the reaction MoBr4* + Al* → MoBr3* + AlBr* on Mo(110) precovered with 14.3 Al per nm², 1.12 nm² cell | rev-vdW-DF2 (remark: this method missed its lab check on clean surfaces' barriers; the clean surface was searched harder than the layer) | ΔE_TS relative to the clean surface (gas-phase reference for both) 3.14 eV
reaction Ru(dmpd)2* → Ru(dmpd)* + dmpd* on Ru(10-15) precovered with 5.9 NH per nm², 1.69 nm² cell, dmpd: 2,4-dimethylpentadienyl | rev-vdW-DF2 (remark: this method missed its lab check on clean surfaces' barriers; the layer rearranges into a higher form than its reference, and a lower one may exist; the search may have missed a lower arrangement of the layer; DFT didn't follow the whole path; the clean surface's value is doubtful) | ΔE_TS relative to the clean surface (gas-phase reference for both) 2.98 eV
Ir(acac)3* → Ir(CH3C(O)CC(CH3)O)(acac)2* + H* step on iridium (211) bearing 5.5 adsorbed CO per nm², 1.82 nm² cell, acac: acetylacetonate | RPBE//rev-vdW-DF2 | ΔE_TS relative to the clean surface (gas-phase reference for both) 1.76 eV